compound & space group & system & theory & remark & work function [eV] \\
\hline
chrome carbide (Cr₃C₂) & R-3c & (0001) surface plane, film 9.1 angstroms in thickness & DFT (r2SCAN) & - & 5.6 \\
VW2Ge3Si3 & I4mm & (110) surface, 9.1 Å film & r2SCAN+SOC & - & 4.3 \\
(11-20)-oriented ordered Ba₀.₅Sr₀.₅F surface & R-3m & film 6.6 angstroms in thickness & HISS+SOC & - & 2.1 \\
Ir-Co-Al compound IrCo₂Al₄ & R-3m & (0001) surface plane, film 12.9 angstroms in thickness & r2SCAN+rVV10 & - & 4.6 \\
rubidium actinium osmium oxide Rb₂AcOsO₆ & Fm-3m & (110) surface plane, film 12.3 angstroms in thickness & DFT (r2SCAN) & - & 3.4 \\
Rh-Zn-In compound Rh₂ZnIn₂ & P4/mbm & (100) surface plane, film 13.0 angstroms in thickness & DFT (r2SCAN) & - & 4.3 \\
Pt-Cu-Al compound PtCuAl & P-3m1 & (11-20) surface plane, film 8.5 angstroms in thickness & hybrid DFT (HSE06) & doubtful & 5.0 \\
Sr-In-Ga compound Sr₄In₂Ga & - & (10-11) slab, about 14 Å thick, orientation given in the ordered crystal's axes, with lanthanum in place of the outermost strontium & DFT-PBEsol & - & 3.0 \\
titanium gold carbide Ti₂Au₂C & R-3m & (10-11) surface plane, film 10.5 angstroms in thickness & DFT (r2SCAN) & - & 3.8 \\
Ca-Zn-In compound Ca₄Zn₃In & I4/mmm & (100) surface plane, film 10.4 angstroms in thickness & DFT-PBEsol & - & 3.2 \\
V-Mo compound V₇Mo₂ & C2/m & (100) surface plane, film 9.0 angstroms in thickness & hybrid DFT (HSE06) & - & 3.8 \\
(11-20)-oriented Ta₄GaGeC₂ surface & P-6m2 & film 6.3 angstroms in thickness & DFT-PBEsol & - & 4.0 \\
Au-Zn compound Au₅Zn₂ & C2/c & (001) surface plane, film 11.0 angstroms in thickness & vdW-DF2 & - & 4.7 \\
Zr-Cu-Al compound Zr₃Cu₄Al₂ & C2/m & (001) surface plane, film 14.1 angstroms in thickness & DFT-PBEsol & - & 4.0 \\
zirconium vanadium antimonide ZrVSb & I4/mmm & (001) surface plane, film 14.3 angstroms in thickness & r2SCAN+D3(BJ)-ATM & - & 3.2 \\
Zr-Bi compound Zr₈Bi & I4/mmm & (001) surface plane, film 6.3 angstroms in thickness & hybrid DFT (HSE06) & - & 3.5 \\